compound, symmetry, functional, density [g/cm³], energy above competing phases [meV/atom], states at Fermi level [per eV per atom], lab value
yttrium trialuminide (YAl3), P63/mmc, r²SCAN, 3.66, 15, 0.24, "YAl3 (hexagonal, high-temperature): density 3.6 g/cm³"